Computed values

ordered Cd0.25Zn0.75S [P-43m] was studied in DFT-r2SCAN, where its electron effective mass equals 0.19 m_e.
Within r²SCAN+rVV10, Tm3Ni2Hg2 [Cmmm] is found to have a formation energy of -0.6 eV/atom.
Cu2Cd3(AsO4)4 [P1] was studied in r²SCAN's bands fitted to HSE06's (with spin-orbit coupling), where its band gap of the bands used, in HSE06 with spin-orbit coupling equals 2.09 eV.
Within HSE06 with spin-orbit coupling, on the junction's k-mesh, CdC2O4 (cadmium oxalate) [P2_1/c] is found to have a calculated band gap of the junction's crystal, with spin-orbit coupling of 5.09 eV.
Within r²SCAN+rVV10, Cr2Ti [Fd-3m] is found to have a density of 6.40 g/cm³, an energy above competing phases of 71 meV/atom, a cohesive energy of 4.07 eV/atom and a states at Fermi level of 0.46 per eV per atom.
NiAs-type aluminum phosphide [P6_3/mmc] was studied in DFT-r2SCAN, where its shear modulus equals 56 GPa and its Young's modulus equals 145 GPa.
AlTi2N [P6_3/mmc] was studied in DFT-r2SCAN, where its formation energy equals -1.3 eV/atom.
AuCsSiS3 [C2/m] was studied in r²SCAN+rVV10, where its volume equals 28 Å³/atom.
MgTi3 [P63/mmc] was studied in r²SCAN, from the Fermi surface, where its mean plasma frequency equals 1.89 eV.
SnNi2Er6 [Immm] was studied in DFT-r2SCAN, where its shear modulus equals 29 GPa and its Young's modulus equals 75 GPa.
NbRuO4 [Cmmm] was studied in DFT-r2SCAN (remark: the magnetic order is undecided), where its largest atomic moment equals 0.74 μB, its magnetisation equals 0.21 T, its size of the spin polarisation at Fermi level equals 68 % and its lead of parallel spins over the best other order equals 3 meV per magnetic atom.
PdBaSi [P2_13] was studied in DFT-r2SCAN, where its volume equals 25 Å³/atom.
Cd4TeS3 [I-42m] (temperature: 300) was studied in r²SCAN+rVV10, where its lattice thermal conductivity along c at 300 K by the Boltzmann equation in r2SCAN equals 4.17 W/(m K).
FeAs4 [C222_1] was studied in DFT-r2SCAN, where its lattice thermal conductivity in its best direction at 300 K by the Boltzmann equation in r2SCAN equals 12.85 W/(m K).
Within G0W0 from r²SCAN, Li5Ti8O16 [P1] is found to have a narrowing of the bands at the Fermi level by G0W0 from r2SCAN of 0.00 %, an occupied bandwidth by G0W0 from r2SCAN of 0.98 eV and a quasiparticle weight Z at the Fermi level by G0W0 from r2SCAN of 0.537.
half-Heusler SnAuMg was studied in the bands' velocities (r²SCAN, with PBEsol's spin-orbit correction), where its plasma energy in r2SCAN, with any correction for spin-orbit coupling equals 6.42 eV.
Within r²SCAN+rVV10, SnZnMgO4 [Imma] is found to have a density of 5.69 g/cm³, an energy above competing phases of -11 meV/atom and a cohesive energy of 4.81 eV/atom.
In2Na2GeSe6 [Cc] was studied in r²SCAN+rVV10, where its formation energy equals -0.8 eV/atom.
Within DFT-HSE06, magnesium aluminate spinel (temperature: 300) is found to have a lattice thermal conductivity in its best direction at 300 K by the Boltzmann equation in HSE06 of 36.05 W/(m K), a mean lattice thermal conductivity with one isotope of each element at 300 K by the Boltzmann equation in HSE06 of 36.61 W/(m K), a share of the heat-carrying phonons' scattering that is by four-phonon collisions at 300 K by the Boltzmann equation in HSE06 of 2.6 %, a free path beyond which half of the heat is carried at 300 K by the Boltzmann equation in HSE06 of 88.5 nm, a lattice thermal conductivity along a at 300 K by the Boltzmann equation in HSE06 of 36.05 W/(m K) and a lattice thermal conductivity along b at 300 K by the Boltzmann equation in HSE06 of 36.05 W/(m K). Experimentally, it has a thermal conductivity of 15 W/(m K) (ceramic).
CrAsS3 [P-1] was studied in r²SCAN+rVV10 (remark: the magnetic order is undecided), where its magnetic moment equals 0.6 μB/atom.
Within DFT-HSE06, TiBaTeO6 [P312] is found to have a calculated least direct gap of 4.16 eV.
Within DFT-r2SCAN, CaSb3 [P-1] is found to have a bulk modulus of 35 GPa.
D023-Ga3Zr (116) [I4/mmm] was studied in DFT (LDA), where its work function equals 4.3 eV.
The (10-1) surface of RbSbBrF3 [P-1] was studied in r²SCAN+rVV10, where its surface energy equals 0.3 J/m2.
Within Meep, on r²SCAN, Ba3Ni2O6 [I4/mmm] is found to have a contrast of the mask's dense lines of 99.9 % and a mask's difference in best focus between two pitches of 16.3 nm.
InAuTe2 [Ibam] was studied in r²SCAN+rVV10, where its shear modulus equals 13 GPa and its Young's modulus equals 34 GPa.
Within DFT-r2SCAN, CrMnLi2O4 [C2/m] is found to have a formation energy of -2.3 eV/atom.
Within DFT-r2SCAN, V2SiC (10-11) [P6_3/mmc] is found to have a surface energy of 2.3 J/m2.
Within r²SCAN+U, orthorhombic nickel(II) arsenate (131) is found to have a surface energy of 1.2 J/m2.
Within DFT-r2SCAN, BaPd4Ag8 [I4/mmm] is found to have a density of 9.73 g/cm³, an energy above competing phases of 20 meV/atom, a cohesive energy of 3.36 eV/atom and a states at Fermi level of 0.29 per eV per atom.
barite-type rubidium tetrafluoroborate was studied in DFT-HSE06, where its electronic permittivity equals 1.76, its lowest optical vibration at Γ equals 31 cm⁻¹ and its highest vibration at Γ, with the longitudinal shift equals 1188 cm⁻¹.
Within strained cells' levels (r²SCAN, without spin-orbit coupling), La3AgSnS7 [P63] is found to have an electrons' deformation potential of 1.8 eV.